Calculations on Mg3CdO4 (R-3m) (on the lattice of Mg3ZnO4) with M06-SX yield a computed smallest direct gap of 5.042 eV.

With DFT-HSE06, we obtain for K2Li2Cd2Se3S (C2) a computed smallest direct gap of 2.479 eV.